DFT (PBEsol) gives the band of the bend of CH bonded to two C and Ru (mixed with the C-C stretch of CH bonded to two C and Ru; the 2nd highest in wavenumber of 3 such; 3 modes per cell) at the reacting site before the step O-H* + O-Ru(EtCp)* → (O)2Ru* + EtCpH (earlier: Ru(EtCp)(dmpd) binds at O-H and loses dmpd as Hdmpd; dmpd = 2,4-dimethylpentadienyl) on amorphous SiO2 with 4.1 OH per nm² (1.5 nm² cell) (remark: not checked against measurements; one small patch, and a learned potential made the glass) an out-of-plane IR intensity per cell of 11 km/mol.